Calculated properties

IrPt3 in P4/nmm by PBEsol → heat of formation 0.01 eV/atom
AlIn6As2P5 in Cm by r2SCAN → heat of formation -0.41 eV/atom
Sn2AuPdCu2 in P4/nmm by r2SCAN → heat of formation -0.14 eV/atom
C6H6N2O2S in P-1 by HSE06+D3(BJ) (remark: doubtful: it includes the strain energy of another functional's geometry) → heat of formation -0.19 eV/atom
Ni3Ir3Ge2Si2 in Cm by HSE06 (remark: doubtful: it includes the strain energy of another functional's geometry) → heat of formation -0.34 eV/atom
Ca2PdCuP2 in P-6m2 by PET-OMAD-S (machine-learned potential) → heat of formation -0.97 eV/atom
BiAsTe in Pnma by r2SCAN → heat of formation -0.06 eV/atom
KGaTe2 in I-42d by LDA → heat of formation -0.64 eV/atom
TiSn2Se5Te in P3m1 by HSE06 (remark: doubtful: it includes the strain energy of another functional's geometry) → heat of formation -0.58 eV/atom
Ge3SnSeTe3 in R3m by MACE-MPA-0 (machine-learned potential) → heat of formation -0.19 eV/atom
PbCsH in P21/m by PBEsol → heat of formation -0.16 eV/atom
Ni8IrCoNb2 in P-4m2 by OFR2 (remark: doubtful: it includes the strain energy of another functional's geometry) → heat of formation -0.23 eV/atom
Hf2MoMn3 in R-3m by optB86b-vdW → heat of formation -0.25 eV/atom
Au2Na4I5Cl in C2/m by SevenNet-l3i5 (machine-learned potential) → heat of formation -0.92 eV/atom
Ag3Ta5 in C2/m by PET-OMat-S (machine-learned potential) → heat of formation 0.39 eV/atom
InGaPAs in Pmm2 by PET-OMat-S (machine-learned potential) → heat of formation -0.28 eV/atom
BaAg2Si in P63/mmc by r2SCAN → heat of formation -0.19 eV/atom
LuIrAl in P-62m by LDA → heat of formation -0.95 eV/atom
TiZrSe3Te in Cm by rev-vdW-DF2 → heat of formation -1.13 eV/atom
CoFeSi in P63/mmc by PET-OMat-S (machine-learned potential) → heat of formation -0.36 eV/atom
Mg3Zn2Se2Te3 in Imm2 by PBEsol → heat of formation -0.74 eV/atom
W2NbTiC3 in Cm by PBEsol → heat of formation -0.50 eV/atom
LaLi2RbCl6 in R-3 by SevenNet-l3i5 (machine-learned potential) → heat of formation -2.11 eV/atom
Sc2SSeTe in Pm by LDA (remark: doubtful: it includes the strain energy of another functional's geometry) → heat of formation -1.69 eV/atom
Ti2MgHfAs2 in I4mm by vdW-DF-C09 → heat of formation -0.68 eV/atom
Hf5S3Se6Te in P3m1 by rev-vdW-DF2 → heat of formation -1.40 eV/atom
InLaNa2Se4 in P2/m by r2SCAN → heat of formation -1.48 eV/atom
Sn7C7Si2 in P3m1 by MS1 (remark: doubtful: it includes the strain energy of another functional's geometry) → heat of formation 1.13 eV/atom
Co2InBi2 in P21/m by PET-OMat-S (machine-learned potential) → heat of formation 0.21 eV/atom
RhFeZr2 in Cmmm by PBEsol → heat of formation -0.50 eV/atom
Cs2LiFeCl6 in Fm-3m by r2SCAN (remark: not the ground state) → heat of formation -1.81 eV/atom
Pd5Hf in Cmmm by PBEsol → heat of formation -0.64 eV/atom